When the neutral molybdenum vacancy (next to 2 Ta and 6 W) in orthorhombic TaW5Mo6 intermetallic (Immm, orthorhombic) (24-atom supercell, referenced to the pure elements) is calculated with r2SCAN, the formation enthalpy is 3.64 eV.
When a chlorine substitutional on tellurium (next to 4 Hg) in trigonal mercury zinc telluride HgZnTe2 (P3m1, trigonal) (sublattice concentration 1/16) is calculated with SevenNet-0 (machine-learned potential), the substitution energy is -0.84 eV.
We ran SevenNet-0 (machine-learned potential) on Ru substituting for Fe in Fe2B (I4/mcm) (1 in 16) and found that its substitution energy is 0.50 eV.
We ran optB86b-vdW on a (101)-oriented surface of tetragonal CaZn4Al2 intermetallic (I4/mmm, tetragonal) (4.1 Å thick film) and found that its electron work function is 4.56 eV.
When a neutral Pt vacancy (site 2 of 7) in Co3Pt13 (Amm2) (32-atom cell, Co-rich) is calculated with r2SCAN, the formation enthalpy is 0.65 eV.
We ran HSE06 on an aluminum substitutional on indium (site 1 of 3) in monoclinic indium gallium phosphide In3Ga2P5 (Cm, monoclinic) (sublattice concentration 1/9) (remark: doubtful: it includes the strain energy of another functional's geometry) and found that its substitution energy is -0.83 eV.
We ran r2SCAN on a (010)-oriented surface of monoclinic In4Sn5 intermetallic (C2/m, monoclinic) (7.2 Å thick film) and found that its mean nearest-neighbour distance is 3.108 angstrom, its separation of the film's two opposite outermost atomic planes is 4.783 angstrom and its minimum nearest-neighbour distance is 3.039 angstrom.
We ran PET-OMat-S (machine-learned potential) on Ga5N2PAs2 (R3m) and found that its minimum optical phonon frequency ω_min at the Γ point (imaginary modes negative) is 44.57 cm-1.